Simulation summary

At the DFT (PBEsol) level, a Cl_O center (next to 2 Ti) in Ba3Ti2PbO9 [P-3m1, No. 164] (1 of 18 replaced) shows a lattice constant a of 5.838 Å, a lattice constant c of 7.190 Å, a mean distance from the doped site to its 2 nearest neighbours of 2.468 Å and a change in volume per atom of 5.963 %. At the PET-OMat-S (machine-learned potential) level, the (010) surface of Zr5C4N [Immm] (9.3 Å film) shows a surface energy of 1.5 J/m2. At the PET-MAD-S 1.6 (machine-learned potential) level, Hf2TaNbGe2 (100) [Immm, No. 71] (film thickness 5.7 Å) shows a surface energy of 2.4 J/m2. According to r2SCAN meta-GGA, a Hf_Sc center in Sc4Rh7Ge6 [Im-3m, No. 229] (1 of 8 replaced) has a lattice constant a of 8.121 Å, a mean distance from the doped site to its 12 nearest neighbours of 2.892 Å and a change in volume per atom of -0.039 %. According to SevenNet-l3i5 (machine-learned potential), a neutral W vacancy (site 2 of 2) in Ta4W3Ru [Pmmm] (32-atom cell, from the pure elements) has a formation energy of 2.2 eV. According to r2SCAN meta-GGA, CaAl4 (100) [I4/mmm, No. 139] (film thickness 4.3 Å) has a mean distance to the nearest neighbour of 2.780 Å, a distance between the film's outermost nuclei of 2.509 Å and a shortest distance between two atoms of 2.640 Å. According to r2SCAN meta-GGA, a neutral Ga_Sb center (site 1 of 2) in Ga8N3P3Sb2 [Pm, No. 6] (32 atoms per supercell) has a mean outward shift of the defect site's first shell of neighbours of -0.126 Å and a largest shift of a host atom of 0.192 Å. At the DFT (PBEsol) level, HfPd2In [P4/mmm, No. 123] shows a density of states within about 0.2 eV of the Fermi level of 0.505 states/eV per atom and a mean Fermi velocity of 4.222 10⁵ m/s. At the r2SCAN meta-GGA level, BaMnF4 (010) [Cmc21, No. 36] (film thickness 7.5 Å) (remark: not the ground state) shows an electron affinity of 1.7 eV. According to r²SCAN-L, a Ta_Hf center in HfRu3C [Pm-3m, No. 221] (1 of 8 replaced) has a density of states within about 0.4 eV of the Fermi level of 0.330 states/eV per atom. According to HSE06 hybrid DFT, PtPd (11-20) [P-6m2, No. 187] (film thickness 4.1 Å) has a work function of 4.7 eV. According to DFT (PBEsol), a Cl_Se center (site 2 of 2) in ordered ZnSe0.5Te0.5 [Pmm2, No. 25] (1 of 6 replaced) has a calculated widest gap near the Fermi level of 0.446 eV and a calculated gap between filled and empty levels of 0.000 eV. In experiments on undoped ZnSe0.5Te0.5 (alloy, F-43m), the band gap is 2.12 eV. According to OFR2, a neutral Pt_Rh center in PtRh2S4 [I41/amd, No. 141] (28 atoms per supercell) has a density of states within about 0.4 eV of the Fermi level of 0.524 states/eV per atom. At the PET-MAD-S 1.6 (machine-learned potential) level, RbNaMg2Bi2 [P4mm, No. 99] shows a shear modulus (Hill average) of 10.70 GPa, a Young's modulus (Hill average) of 26.14 GPa, an elastic constant C11 of 51.65 GPa, an elastic constant C12 of 2.37 GPa, an elastic constant C13 of 9.02 GPa and an elastic constant C33 of 15.10 GPa. At the HSE06+SOC level, a Cr_In center in wurtzite InN [P63mc, No. 186] (1 of 24 replaced) (remark: doubtful) shows a net spin moment of the cell of 2.999 μB. At the DFT (PBEsol) level, a neutral V_Tl center (site 2 of 2) in ScTl2InBr6 [R3, No. 146] (supercell size: 30 atoms, reference: pure elements) shows a formation energy of 1.6 eV.